Simulation summary

* GaZn₂Y₃ (C2/m): HSE06 calculated electronic band gap 0.00 eV
* IrMgP (P2₁/c), (010) facet, 7.7 Å film: r2SCAN calculated electronic band gap 0.00 eV
* RuSe2 (C2/m), sheet, 2 layers: HSE06+D3(BJ) calculated electronic band gap 0.96 eV [experimental value: bulk RuSe2 (Pa-3): band gap = 0.9 eV]
* CuY₃Mg₃Si₂ (P6̄2m), (101̄0) facet, 18.5 Å film: PBEsol calculated electronic band gap 0.00 eV
* MoW₂Ta (F4̄3m): r2SCAN calculated electronic band gap 0.00 eV
* AuCu3-type In₃Yb: HSE06 calculated electronic band gap 0.00 eV
* Sc2ZrO (P63/mmc), (11-20) surface, 7.9 Å film: HISS calculated electronic band gap 0.00 eV
* ordered Ga₀.₅Al₀.₅Sb (Pmn2₁): MS1 calculated electronic band gap 0.67 eV
* ordered Cd₀.₈Hg₀.₂S₀.₈Se₀.₂ (Cm): HISS calculated electronic band gap 1.87 eV
* Co₂CuSrF₈ (Cmmm), (010) facet, 3.6 Å film: HISS calculated electronic band gap 2.32 eV
* Ti₄CP₂N (P3̄m1), (112̄0) facet, 7.8 Å film: HSE06 calculated electronic band gap 0.00 eV
* Zn₅PtLa₆ (Cmmm), (100) facet, 7.8 Å film: HSE06 calculated electronic band gap 0.00 eV
* ordered Mg₀.₅Hg₀.₅S (Pmc2₁), (010) facet, 14.0 Å film: vdW-DF calculated electronic band gap 1.81 eV
* ordered AgTe₀.₅S₀.₅ (Cmc2₁), (110) facet, 4.1 Å film: HSE06 calculated electronic band gap 2.46 eV
* ZrTi3Co4Ge4 (Cm): PBEsol calculated electronic band gap 0.00 eV
* BiLaO₃ (P2₁/c), (010) facet, 6.3 Å film: HISS+SOC calculated electronic band gap 3.97 eV
* CuCo₂Mo (I4/mmm): PBEsol (remark: doubtful: it relaxed to a cell whose proportions differ from the given one's by over 8%) calculated electronic band gap 0.00 eV
* Pd₂NpGe₂ (I4/mmm), (100) facet, 8.2 Å film: LDA calculated electronic band gap 0.00 eV
* Ti₃PbO₇ (P2₁/m): GW (G₀W₀@HSE06) calculated electronic band gap 4.03 eV
* Hf5MoRu4 (P4/mmm): HSE06 calculated electronic band gap 0.00 eV
* ordered CsRhSe₁.₅S₀.₅ (Cm): PBEsol calculated electronic band gap 0.79 eV
* Sn₂AgAu (P2₁/m), (001) facet, 7.0 Å film: HSE06 calculated electronic band gap 0.00 eV
* CaPd2GaGe (P4/nmm), (100) surface, 4.2 Å film: r2SCAN+rVV10+SOC calculated electronic band gap 0.00 eV
* ZnSnP2 (Fdd2): HSE06 calculated electronic band gap 1.72 eV [experimental value: ZnSnP2 (I-42d): band gap = 1.66 eV]
* Ag₃Pt (I4/mmm): HSE12s+SOC calculated electronic band gap 0.00 eV
* Al₂Nb₂Ti₃ (R3̄m): GAM calculated electronic band gap 0.00 eV
* ZrAg₃NaSe₃S (R3m): r2SCAN calculated electronic band gap 1.57 eV
* Ni₂YSb₂ (P4/nmm), (100) facet, 4.4 Å film: r2SCAN+rVV10 calculated electronic band gap 0.00 eV
* Sn₂ZnHf₆ (P6̄2m), (101̄0) facet, 13.2 Å film: HISS calculated electronic band gap 0.00 eV
* Sn₂CuZnO₆ (R3): TASK calculated electronic band gap 0.00 eV
* Au3Cu2Zn3 (P-62m): LDA calculated electronic band gap 0.00 eV
* SnCdPb₃Te₅ (Cm), (010) facet, 6.7 Å film: HISS calculated electronic band gap 0.81 eV